According to DFT (PBE), trigonal ordered In0.5Al0.5N (P3m1) (biaxially strained by +1.5% in the (0001) plane) has a lowest optical phonon at the zone centre (negative if imaginary) of 147.6 cm⁻¹. At the hybrid DFT (HSE06) level, orthorhombic ordered Si0.5Ge0.5 (Pmma) shows a calculated band gap of 0.94 eV. Experimentally, Si0.5Ge0.5 (alloy, amorphous) has an optical gap of 1.43 eV (film, hydrogenated a-Si,Ge:H, about 50 at.% Ge, magnetron sputtered, Tauc plot).